First-principles data

Task: estimate the r²SCAN result for Zr2CoRu (Fm-3m).
Answer: Bader volume averaged over Zr sites 13.7 Å^3, Bader volume averaged over Co sites 17.1 Å^3 and Bader volume averaged over Ru sites 23.5 Å^3